r2SCAN+SOC gives a (1 1 0)-oriented TiIrZnGa surface (F-43m) (slab thickness = 10.8 Å) (remark: doubtful: it includes the strain energy of another functional's geometry) a γ_surf of 1.62 J/m^2.
DFT-PBEsol gives In₄SbSe₃ (I4/mmm) a N(E) within ~0.2 eV of E_F of 0.351 states/eV per atom, an arithmetic mean of the Voigt and Reuss shear moduli of 26.34 GPa, a VRH Young's modulus of 68.85 GPa, a c11 of 106.7 GPa, a c12 of 34.93 GPa and a c13 of 31.47 GPa.
r2SCAN+rVV10 gives Hf₃Zr₂S₂Se₈ (Cm) a V/N of 24.9 Å³/atom.
DFT-HSE06 gives FePd₂O₆ (P-31m) a net magnetization of 0.22 μB per atom.
DFT-HSE06 gives Ti₂W₅C₃N₄ (P3m1) a c33 of 819.8 GPa, a c44 of 202.3 GPa and an isotropic Poisson ratio (VRH) of 0.255.
r2SCAN+D3(BJ) gives Cu₂InSn (Pmmn) a calculated E_g of 0.00 eV.
DFT-r2SCAN gives Zr₂TiCo₂Si₃ (Cmc2₁) a crystal density of 6.074 g/cm³, a mean nearest-neighbor separation of 2.418 Å, an a of 3.755 Å, a length of lattice vector b of 9.930 Å, a c-axis length of 12.68 Å and an average distance between Zr and its 15 nearest neighbours of 3.005 Å.
r2SCAN+SOC gives I on the Se site (I_Se) in a sheet of PtSSe (1 out of 12) a calculated max. energy gap near E_F of 1.251 eV.
DFT-PBEsol gives a (1 0 0)-oriented HfWO₄ surface (P4/nmm) (slab thickness = 3.5 Å) (remark: doubtful: the cells may differ in a second way, such as a distortion that only some of them made, so their differences needn't come from the stated change) a γ_surf of 1.03 J/m^2.
DFT-r2SCAN predicts that Zr₈Al₃In (Imm2) has a bulk modulus B of 107 GPa.
r2SCAN+SOC predicts that Sb substituting for Si in Hf3Si2 (P4/mbm) (1 in 12) has a N(E) within ~0.4 eV of E_F of 0.599 states/eV per atom.
LDA+U predicts that Cr on the Mo site (Cr_Mo) (site 2 of 2) in Cu₃Mo₂O₉ (P-1) (1 out of 4) (remark: doubtful) has a calculated max. energy gap near E_F of 0.657 eV.
SOGGA predicts that NiPtSe₄ (P1) has a N(E) within ~0.4 eV of E_F of 0.418 states/eV per atom.
r2SCAN+SOC gives Sr₃PdGa₃ (P-1) a N(E) within ~0.4 eV of E_F of 0.667 states/eV per atom.
r2SCAN+SOC predicts that Y₆RhTe₂ (P31m) has a N(E) within ~0.4 eV of E_F of 0.946 states/eV per atom.
DFT-PBEsol predicts that La₄PdPt₃P₂As₂O₄ (Fmm2) has a formation energy per atom of -1.96 eV atom⁻¹.
DFT-PBEsol gives Ca4In3 (R-3) a calculated E_g of 0.00 eV.
PET-OMAD-S (machine-learned potential) gives InGaAl₄Sb₄As₂ (Cm) a formation energy per atom of -0.17 eV atom⁻¹.
DFT-PBEsol predicts that a neutral Sn vacancy (site 2 of 3) in Ba2MnPt3Sn4 (P-4m2) (30-atom cell, from the pure elements) has a defect formation energy of 2.24 eV.
HSE06+D3 predicts that an isolated sheet of SiBiTe₃ (P-31m) (thickness of 2 layers) has a mean nearest-neighbor separation of 2.598 Å, an out-of-plane distance between the outermost atoms of 11.36 Å and an average layer spacing d_avg of 7.394 Å.
DFT-r2SCAN gives W on the Mo site (W_Mo) (next to 2 Mo and 6 Ta) in Ta₅Mo₃ (Pmm2) (1 out of 12) an a of 3.216 Å, a length of lattice vector b of 6.455 Å, a c-axis length of 6.560 Å, a mean dopant-site bond length (CN = 8) of 2.777 Å and a lattice volume change on a per-atom basis of 0.055 %.
rVV10 gives an isolated sheet of Mo₃VSe₇Te (Cm) (1-layer-thick film) a N(E) within ~0.2 eV of E_F of 0.575 states/eV per atom.
DFT-PBEsol gives a neutral vacant La site (Va_La) (9-fold site) in La₈Sn₅P (I-4) (relative to the pure elements, supercell of 28 atoms) a defect formation energy of 2.49 eV.
DFT-r2SCAN predicts that a (1 0 0)-oriented VRu₄Ge₃ surface (I4/mmm) (slab thickness = 6.3 Å) has a net magnetization of 0.00 μB per atom.